Calculated properties

With r2SCAN+D4, we obtain for PtTe (R-3m) a density of 11.19 g/cm³, an energy above competing phases of 149 meV/atom and a states at Fermi level of 0.50 per eV per atom.

With r2SCAN+rVV10, we obtain for Zr2WTc (Fm-3m) a density of 10.73 g/cm³, a cohesive energy of 6.75 eV/atom and a states at Fermi level of 1.24 per eV per atom.

With r2SCAN+rVV10, we obtain for HfPdPb (P4mm) a density of 12.48 g/cm³, an energy above competing phases of 136 meV/atom, a cohesive energy of 5.13 eV/atom and a states at Fermi level of 0.66 per eV per atom.

With r²SCAN, we obtain for LuIrGe2 (Immm) a density of 11.55 g/cm³, an energy above competing phases of -9 meV/atom, a cohesive energy of 5.58 eV/atom and a states at Fermi level of 0.31 per eV per atom.

Calculations on Cs2Ba5Au11Sn2 (R-3m) with PBE yield a density of 8.46 g/cm³, an energy above competing phases of 34 meV/atom, a cohesive energy of 3.16 eV/atom and a states at Fermi level of 0.40 per eV per atom.

With vdW-DF-cx, we obtain for RhTeCl (P-3m1) a density of 6.49 g/cm³ and an energy above competing phases of 12 meV/atom.

With r²SCAN, we obtain for LaScCu4 (P6/mmm) a density of 6.74 g/cm³, an energy above competing phases of 9 meV/atom, a cohesive energy of 4.13 eV/atom and a states at Fermi level of 0.61 per eV per atom.

With r²SCAN, we obtain for RhIr2Pt2 (I4/mmm) a density of 20.01 g/cm³, an energy above competing phases of 37 meV/atom, a cohesive energy of 6.19 eV/atom and a states at Fermi level of 1.14 per eV per atom.

With r²SCAN, we obtain for AgCd (Pm-3m) a density of 9.78 g/cm³, an energy above competing phases of -5 meV/atom, a cohesive energy of 2.04 eV/atom and a states at Fermi level of 0.24 per eV per atom.

Calculations on BaLa2Au3Ge3 (P-6m2) (nonmagnetic calculation) with PBE yield a density of 8.78 g/cm³, a cohesive energy of 4.23 eV/atom and a states at Fermi level of 0.41 per eV per atom.

With r²SCAN, we obtain for Hf5NiSb2 (I4/mcm) a density of 12.24 g/cm³, an energy above competing phases of 54 meV/atom, a cohesive energy of 5.70 eV/atom and a states at Fermi level of 0.79 per eV per atom.

With r2SCAN+rVV10, we obtain for LiBeP (P4/nmm) a density of 2.01 g/cm³, an energy above competing phases of -127 meV/atom and a cohesive energy of 3.68 eV/atom. In the lab, it shows a density of 1.98 g/cm³ (anti-PbFCl type).

Calculations on CsTl2InCl4 (I4mm) with r2SCAN+rVV10 yield a density of 5.54 g/cm³, an energy above competing phases of 46 meV/atom and a cohesive energy of 3.09 eV/atom.

With PBE, we obtain for CsNi5InSe2 (P4/mmm) a density of 7.07 g/cm³, an energy above competing phases of 54 meV/atom, a cohesive energy of 3.93 eV/atom and a states at Fermi level of 0.68 per eV per atom.

With r²SCAN, we obtain for La2Ir3Ge (R-3m) a density of 13.41 g/cm³, a cohesive energy of 6.31 eV/atom and a states at Fermi level of 0.58 per eV per atom.

Calculations on Sr3ScGaO6 (R-3c) with r²SCAN yield a density of 5.29 g/cm³, an energy above competing phases of 19 meV/atom and a cohesive energy of 5.70 eV/atom.